DFT results

Compound	Space group	Case	Method	Remark	Surface energy [J/m2]
Mg4Au2In (10-11)	R-3m	4.0 Å film	PBEsol	-	0.9
Ca5Pd4Ag (101)	P4/mmm	10.3 Å film	r2SCAN	-	1.2
FeCo3 (10-10)	P-3m1	10.6 Å film	MEAM (force field)	-	2.0
MnAl (100)	Pmma	8.5 Å film	PBEsol+SOC	-	1.9
Ga2BN3	Imm2	(100) surface, 5.9 Å film	r2SCAN	-	1.6
CsTeSe3	P21/c	(001) surface, 13.1 Å film	r2SCAN	-	0.2
Ag5Cu3 (100)	C2/m	13.5 Å film	r2SCAN	-	1.2
V2MoAu (100)	P4/nmm	9.2 Å film	PET-OMat-S (machine-learned potential)	-	2.2
BaIn2Te4 (101)	P4/nbm	10.9 Å film	PBEsol	-	0.4
La2PtGa (010)	P2_1/m	10.8 Å film	r2SCAN	-	0.9
Ba5SSe4 (100)	Immm	6.9 Å film	r2SCAN	-	0.7
NbAu4 (001)	I4/mmm	10.2 Å film	PET-OMat-S (machine-learned potential)	-	0.7
Au3Cu2Ge (110)	P4/mmm	6.6 Å film	PBEsol	-	1.1
Ti2MoGe2Si4 (001)	C222	13.1 Å film	HSEsol	doubtful: it includes the strain energy of another functional's geometry	2.5
RhCo3 (110)	P4/mmm	7.2 Å film	MACE-MPA-0 (machine-learned potential)	-	2.4
BaSrPtZn (11-20)	R3m	4.4 Å film	HSE06	doubtful: it includes the strain energy of another functional's geometry	0.5